{"compound": "amorphous form of InGaZnO4", "system": "O atom (bonded to 2 Ga and 1 Zn; 3.84 Å from the defect) at an O vacancy holding one H (charge -1; as H on metal; the missing O was bonded to 3 In and 1 Ga; nearest metals In at 1.6 Å, In at 1.8 Å, In at 2.2 Å, Zn at 3.5 Å and Ga at 3.6 Å)", "method": "HSE06 on r2SCAN geometries", "remark": "such values missed their lab check; a learned potential made the glass; metals trap two of the electrons, and in HSE06 such forms are almost never as stable as charge +1", "C_Q (e²qQ/h) of ¹⁷O [MHz]": 6.20}